Computed values

Sb2Se2Te in R3m, rhombohedral, temperature: 600, bands: hse06, carriers: electrons, doping: 19 by AMSET without the carriers' screening of phonons (r2SCAN's bands fitted to HSE06's, with spin-orbit coupling) -> polar optical phonon scattering rate of electrons in the pure crystal at 600 K 56.2 per ps, Seebeck coefficient calculated with AMSET at 600 K and an electron concentration of 10¹⁹ cm⁻³ -143 uV/K
I2MgSb2 in R3m, rhombohedral, temperature: 600, bands: hse06, carriers: electrons, doping: 19 by AMSET without the carriers' screening of phonons (r2SCAN's bands fitted to HSE06's, with spin-orbit coupling) -> polar optical phonon scattering rate of electrons in the pure crystal at 600 K 84.1 per ps, Seebeck coefficient calculated with AMSET at 600 K and an electron concentration of 10¹⁹ cm⁻³ -453 uV/K
AuCdCuSiTe4 in I-4, tetragonal, temperature: 600, bands: hse06, carriers: electrons, doping: 19 by AMSET without the carriers' screening of phonons (r2SCAN's bands fitted to HSE06's, with spin-orbit coupling) -> polar optical phonon scattering rate of electrons in the pure crystal at 600 K 32.3 per ps, Seebeck coefficient calculated with AMSET at 600 K and an electron concentration of 10¹⁹ cm⁻³ -243 uV/K
silver telluride AgTe7 in C2, monoclinic, temperature: 600, bands: hse06, carriers: electrons, doping: 19 by AMSET without the carriers' screening of phonons (r2SCAN's bands fitted to HSE06's, with spin-orbit coupling) -> polar optical phonon scattering rate of electrons in the pure crystal at 600 K 55.6 per ps, Seebeck coefficient calculated with AMSET at 600 K and an electron concentration of 10¹⁹ cm⁻³ -422 uV/K
AsCdSb3Zn in P41, tetragonal, temperature: 600, bands: hse06, carriers: electrons, doping: 19 by AMSET without the carriers' screening of phonons (r2SCAN's bands fitted to HSE06's, with spin-orbit coupling) -> polar optical phonon scattering rate of electrons in the pure crystal at 600 K 22.6 per ps, Seebeck coefficient calculated with AMSET at 600 K and an electron concentration of 10¹⁹ cm⁻³ -407 uV/K
silver copper aluminum telluride AgCuAl2Te4 in I-42m, tetragonal, temperature: 600, bands: hse06, carriers: electrons, doping: 19 by AMSET without the carriers' screening of phonons (r2SCAN's bands fitted to HSE06's, with spin-orbit coupling) -> polar optical phonon scattering rate of electrons in the pure crystal at 600 K 35.7 per ps, Seebeck coefficient calculated with AMSET at 600 K and an electron concentration of 10¹⁹ cm⁻³ -227 uV/K
Na2In2Sb7As in P21/m, temperature: 600, bands: hse06, carriers: electrons, doping: 19 by AMSET without the carriers' screening of phonons (r2SCAN's bands fitted to HSE06's, with spin-orbit coupling) -> polar optical phonon scattering rate of electrons in the pure crystal at 600 K 88.7 per ps, Seebeck coefficient calculated with AMSET at 600 K and an electron concentration of 10¹⁹ cm⁻³ -401 uV/K
AlAs4AuSi2 in I-4, tetragonal, temperature: 600, bands: hse06, carriers: electrons, doping: 19 by AMSET without the carriers' screening of phonons (r2SCAN's bands fitted to HSE06's, with spin-orbit coupling) -> polar optical phonon scattering rate of electrons in the pure crystal at 600 K 7.5 per ps, Seebeck coefficient calculated with AMSET at 600 K and an electron concentration of 10¹⁹ cm⁻³ -217 uV/K
CuAuAl2Te4 in I-4, temperature: 600, bands: hse06, carriers: electrons, doping: 19 by AMSET without the carriers' screening of phonons (r2SCAN's bands fitted to HSE06's, with spin-orbit coupling) -> polar optical phonon scattering rate of electrons in the pure crystal at 600 K 29.1 per ps, Seebeck coefficient calculated with AMSET at 600 K and an electron concentration of 10¹⁹ cm⁻³ -148 uV/K